Calculated properties

Calculations on Cu6Br5Cl (space group P3m1) with r2SCAN+rVV10 yield an ab-plane hole mass of 4.8 m0 and a c-axis hole mass mh,c of 3.5 m0.
With r2SCAN+rVV10, we obtain for NbW2Se4S2 (space group R3m) an average QTAIM charge of Nb of 1.71 e, an average QTAIM charge of W of 1.18 e, an average QTAIM charge of Se of -0.57 e and an average QTAIM charge of S of -0.89 e.
Calculations on LiMgPaS4 (space group Imma) with DFT-r2SCAN yield an E_f of -1.71 eV/atom.
Calculations on Na3Rh(NO2)6 (sodium hexanitritorhodate(III)) (space group R-3m) with DFT-HSE06 yield a theoretical minimum vertical gap between the valence and conduction bands of 4.42 eV and a theoretical fundamental gap including spin–orbit effects of 4.40 eV.
With DFT-r2SCAN, we obtain for Na2Cu2PuSe4 (space group C2/m) an average Bader volume of Na of 10.2 Å³, an average Bader volume of Cu of 13.9 Å³, an average Bader volume of Pu of 19.6 Å³ and an average Bader volume of Se of 33.3 Å³.
Calculations on Y5Co2B6 (space group R-3m) with DFT-r2SCAN yield an Y 4d electron count per atom (filled states) of 2.1, an occupied Y 4d band center relative to the Fermi level of -1.80 eV, a Co 3d electron count per atom (filled states) of 7.8, an occupied Co 3d band center relative to the Fermi level of -2.02 eV, a B 2p electron count per atom (filled states) of 2.5 and an occupied B 2p band center relative to the Fermi level of -4.62 eV.
With DFT-r2SCAN, we obtain for Y9Mg5Ni4 (space group P4/mmm) an interband ε2 at 0.5 eV of 98, an interband ε2 at 0.75 eV of 45, an interband ε2 at 1 eV of 30, an interband ε2 at 1.25 eV of 26, an interband ε2 at 1.5 eV of 19 and an interband ε2 at 2 eV of 14.
With r2SCAN shifted to the HSE06 gap, we obtain for CsLiCrO4 (cesium lithium chromate) (space group P2_1/c) an optical absorption edge at 1 μm⁻¹ (direct transitions only) of 4.58 eV, a theoretical onset–gap separation (E_onset − E_gap) of 0.07 eV, an optical absorption edge at 10 μm⁻¹ (direct transitions only) of 4.64 eV, an optical absorption coefficient for vertical transitions at a wavelength of 589 nm of 0.00 per μm and an ideal solar cell efficiency for a 0.5 μm thick absorber with direct absorption only of 0.0 %.